* tetragonal Ba3Y2S6 (space group I4/mmm): DFT-LDA average electron effective mass 0.96 m_e
* BaSrSe2O8 (space group R-3): r2SCAN+D3(BJ) average electron effective mass 0.55 m_e
* I8BrCl3 (space group P1): HSE06+D3(BJ) average electron effective mass 0.70 m_e
* ZrPbO4 (space group I41/a): DFT-LDA average electron effective mass 0.38 m_e